* CNNbTa (Pmm2): PET-OMat-S (machine-learned potential) (remark: without LO-TO splitting) highest phonon wavenumber at q = 0 (without LO–TO splitting) 693 cm^-1